Simulation summary

Formula & Case & Method & Remark & log10 of the pseudo-first-order rate constant in s⁻¹ at 100 Pa of co-reactant and 200 °C & log10 of the pseudo-first-order rate constant in s⁻¹ at 100 Pa of co-reactant and 300 °C & log10 of the pseudo-first-order rate constant in s⁻¹ at 100 Pa of co-reactant and 400 °C \\
\hline
gas-phase reaction Bi(OiPr)3 + H2O → Bi(OH)(OiPr)2 + iPrOH & - & transition-state theory on r2SCAN-D4//PBE0-D3(BJ) & not checked against measurements; the saddle lies below the separated products; the barrier from the reactants' complex may be much higher & 1.9 & 2.0 & 2.1 \\
gas-phase reaction TiCp(NMe2)3 + NH3 → TiCp(NH2)(NMe2)2 + HNMe2 & - & transition-state theory on ωB97M(2)//PBE0-D3(BJ) & not checked against measurements; the barrier from the reactants' complex may be much higher & -7.0 & -5.5 & -4.4 \\
the gas-phase reaction Si(nPr)(OMe)3 + NH3 → Si(NH2)(OMe)3 + C3H8 & - & transition-state theory on ωB97M(2)//PBE0-D3(BJ) & not checked against measurements; the barrier from the reactants' complex may be much higher & -23.1 & -18.8 & -15.7 \\
gas-phase reaction Ge(OMe)4 + H2S → Ge(OMe)3(SH) + MeOH & - & transition-state theory on PBE0-D3(BJ) & not checked against measurements; the barrier from the reactants' complex may be much higher & -4.6 & -3.3 & -2.4 \\
gas-phase reaction Ti(OiPr)4 + HF → TiF(OiPr)3 + iPrOH & - & transition-state theory on PBE0-D3(BJ) & not checked against measurements; the reactants first form a complex; the barrier from the reactants' complex may be much higher & 4.6 & 4.2 & 3.9 \\
gas-phase reaction Mo(OMe)6 + H2O → Mo(OH)(OMe)5 + MeOH & - & transition-state theory on PBE0-D3(BJ) & not checked against measurements; the barrier from the reactants' complex may be much higher & -5.6 & -4.4 & -3.5 \\
gas-phase reaction SiF4 + H2O → SiF3(OH) + HF & - & transition-state theory on ωB97M(2)//PBE0-D3(BJ) & not checked against measurements; the barrier from the reactants' complex may be much higher & -8.2 & -6.2 & -4.8 \\
gas-phase reaction AsH2(tBu) + HF → AsH2F + isobutane & - & transition-state theory on CCSD(T)//PBE0-D3(BJ) & not checked against measurements; the barrier from the reactants' complex may be much higher & -24.0 & -19.3 & -16.0 \\
gas-phase reaction Rh(iPr-amd)(chd) + H2 → RhH(chd) + HiPr-amd & chd: 1,3-cyclohexadiene, iPr-amd: N,N'-diisopropylacetamidinato & transition-state theory on ωB97M-V//PBE0-D3(BJ) & not checked against measurements; the saddle lies below the separated products; unsure, as CCSD(T) disagrees; oxidative addition wasn't searched & -4.6 & -2.4 & -1.6 \\
the gas-phase reaction SiHMe(OEt)2 + H2O → SiMe(OH)(OEt)2 + H2 & - & transition-state theory on CCSD(T)//PBE0-D3(BJ) & not checked against measurements; the barrier from the reactants' complex may be much higher & -13.8 & -11.1 & -9.2 \\
gas-phase reaction WOCl4 + NH3 → WOCl3(NH2) + HCl & - & transition-state theory on ωB97M(2)//PBE0-D3(BJ) & not checked against measurements; the barrier from the reactants' complex may be much higher & -3.7 & -2.5 & -1.7 \\
gas-phase reaction InH3 + H2S → InH2(SH) + H2 & - & transition-state theory on ωB97M(2)//PBE0-D3(BJ) & not checked against measurements; the barrier from the reactants' complex may be much higher & -0.8 & 0.0 & 0.6 \\
gas-phase reaction Fe(iPr-amd)2 + NH3 → Fe(NH2)(iPr-amd) + HiPr-amd & iPr-amd: N,N'-diisopropylacetamidinato & transition-state theory on ωB97M(2)//PBE0-D3(BJ) & not checked against measurements; the saddle lies below the separated products; the reactants first form a complex; the barrier from the reactants' complex may be much higher & 0.3 & 2.1 & 2.2 \\
gas-phase reaction Te(NEt2)2 + NH3 → Te(NH2)(NEt2) + HNEt2 & - & transition-state theory on PBE0-D3(BJ) & not checked against measurements; the barrier from the reactants' complex may be much higher & -4.8 & -3.5 & -2.6 \\
gas-phase reaction W(OEt)6 + NH3 → W(NH2)(OEt)5 + EtOH & - & transition-state theory on ωB97M(2)//PBE0-D3(BJ) & not checked against measurements; the barrier from the reactants' complex may be much higher & -10.4 & -8.3 & -6.8 \\
the gas-phase reaction Ru(acac)3 + HF → RuF(acac)2 + Hacac & acac: acetylacetonato & transition-state theory on r2SCAN-D4//PBE0-D3(BJ) & not checked against measurements; the saddle lies below the separated products; the barrier from the reactants' complex may be much higher & -5.1 & -3.7 & -2.8 \\